{"compound": "InC2", "space_group": "P21/c", "method": "r2SCAN+rVV10", "E_f [eV atom⁻¹]": 0.02}
{"compound": "inverse spinel nickel ferrite", "space_group": "P4₁22", "lab value": "NiFe2O4 (cubic, Fd-3m): formation enthalpy = -1077 kJ/mol, or -1.595 eV/atom", "method": "HSE06", "E_f [eV atom⁻¹]": -1.72}
{"compound": "Au₂S (gold(I) sulfide)", "space_group": "Pn3̄m", "method": "r2SCAN+rVV10", "E_f [eV atom⁻¹]": -0.03}
{"compound": "Na₅ScHf₂S₈", "space_group": "C2/m", "method": "HSE06", "E_f [eV atom⁻¹]": -1.67}
{"compound": "FeInHf₂O₆", "space_group": "P6/mmm", "method": "r2SCAN+U", "E_f [eV atom⁻¹]": -2.58}
{"compound": "Ni₃ScF₁₅", "space_group": "R32", "method": "r2SCAN", "E_f [eV atom⁻¹]": -2.12}
{"compound": "ZnSc₂CrO₆", "space_group": "P1̄", "method": "r2SCAN+U", "E_f [eV atom⁻¹]": -2.89}
{"compound": "YBiO", "space_group": "P4/nmm", "method": "r2SCAN+rVV10", "E_f [eV atom⁻¹]": -2.45}
{"compound": "Sr₂Sc₂O₅", "space_group": "P3̄m1", "method": "r2SCAN", "E_f [eV atom⁻¹]": -3.34}
{"compound": "FeAlO₃", "space_group": "C2/m", "method": "r2SCAN+U", "E_f [eV atom⁻¹]": -2.49}
{"compound": "MgNiFeRuO₆", "space_group": "R3", "method": "HSE06", "E_f [eV atom⁻¹]": -1.62}
{"compound": "Sr2LaScO5", "space_group": "C2", "method": "r2SCAN", "E_f [eV atom⁻¹]": -3.41}
{"compound": "MgNiAl5", "space_group": "Cmc21", "method": "r2SCAN", "E_f [eV atom⁻¹]": -0.12}
{"compound": "BeAlAsTe", "space_group": "R3m", "method": "r2SCAN+rVV10", "E_f [eV atom⁻¹]": -0.52}
{"compound": "Fe3SI4", "space_group": "P1", "method": "r2SCAN+U+rVV10", "E_f [eV atom⁻¹]": -0.36}
{"compound": "RuNb2O7", "space_group": "Pnna", "method": "r2SCAN+rVV10", "E_f [eV atom⁻¹]": -2.34}
{"compound": "Ba₂Bi₂OSe₄", "space_group": "C2/m", "method": "r2SCAN", "E_f [eV atom⁻¹]": -1.48}
{"compound": "Fe2SiO4", "space_group": "Fddd", "lab value": "Fe2SiO4 (fayalite, Pnma): formation enthalpy = -1479.3 kJ/mol (298 K)", "method": "r2SCAN", "E_f [eV atom⁻¹]": -1.95}
{"compound": "MgSi₅", "space_group": "Cmcm", "method": "PBEsol", "E_f [eV atom⁻¹]": 0.02}
{"compound": "V₂O₅ (vanadium pentoxide)", "space_group": "P1", "system": "spin polarization neglected", "lab value": "V2O5 (Pmmn): formation enthalpy = -1556 kJ/mol (298 K)", "method": "r2SCAN+rVV10", "E_f [eV atom⁻¹]": -2.45}
{"compound": "BaIn₂Ge₆As₂", "space_group": "P6₃/mmc", "method": "r2SCAN", "E_f [eV atom⁻¹]": -0.33}
{"compound": "Mg₂Ni₂H", "space_group": "Cmce", "method": "r2SCAN", "E_f [eV atom⁻¹]": -0.13}
{"compound": "Mn₂In₂O₇", "space_group": "Fd3̄m", "method": "r2SCAN", "E_f [eV atom⁻¹]": -1.95}
{"compound": "Ba₃Sc₄O₉", "space_group": "P3̄1c", "method": "HSE06", "E_f [eV atom⁻¹]": -3.32}
{"compound": "WRu", "space_group": "Pnma", "system": "no spin", "method": "r2SCAN", "E_f [eV atom⁻¹]": 0.10}
{"compound": "MnAuNbS₄", "space_group": "P3̄m1", "method": "r2SCAN+rVV10", "E_f [eV atom⁻¹]": -0.87}
{"compound": "SrMnFe₃O₇", "space_group": "C2", "method": "HSE06", "E_f [eV atom⁻¹]": -2.00}
{"compound": "Ge2IrO6", "space_group": "P21/c", "method": "r2SCAN", "E_f [eV atom⁻¹]": -1.51}
{"compound": "antiperovskite Fe₃RhN", "space_group": "Pm3̄m", "method": "r2SCAN", "E_f [eV atom⁻¹]": -0.14}
{"compound": "AlPO₄ (aluminum phosphate)", "space_group": "P222₁", "lab value": "AlPO4 (phase not stated): formation enthalpy = -1733.8 kJ/mol (single crystal, 298 K)", "method": "r2SCAN", "E_f [eV atom⁻¹]": -2.61}
{"compound": "Cu₅Ge₂Sb₅", "space_group": "P3", "system": "spin polarization neglected", "method": "r2SCAN+rVV10", "E_f [eV atom⁻¹]": 0.07}
{"compound": "MnFeF₅", "space_group": "C2/c", "method": "r2SCAN+U", "E_f [eV atom⁻¹]": -2.74}